First-principles data

compound; functional; mean density of states in a window of roughly ±0.2 eV centred on EF [states/eV per atom]; avg. Fermi velocity vF [10⁵ m/s]
B2 CoAl; DFT (PBE); 0.422; 3.153